First-principles data

Within DFT-PBEsol, Mg diffusion along the Cu(111)/Si-terminated 3C-SiC(111) coincidence interface (matched at 13:9 surface cells, rotated by 13.9°, SiC strained by -1.4% and -1.4%) (remark: the same calculation in r2SCAN missed its lab check; an idealized interface) is found to have a diffusion barrier of the Mg_CuV_Cu pair along [-101] of 1.00 eV and a diffusion barrier of the Mg_CuV_Cu pair along [1-21] of 1.00 eV.